Simulation summary

amorphous indium gallium zinc oxide with an atomic ratio of In:Ga:Zn = 1:3:2, metal with a share of the trapped electrons at interstitial H (charge -1; with two electrons trapped on metals); LAK on r²SCAN geometries (remark: such values missed their lab check; a learned potential made the glass; some sites include a lasting rearrangement of the glass; most sites are probably less stable than at charge +1); size of the quadrupole coupling C_Q of ⁷¹Ga (highest of 15 sites where that is Ga): 32.3 MHz; scatter (1σ) of the size of the quadrupole coupling C_Q of ⁷¹Ga (over 15 sites where that is Ga): 6.3 MHz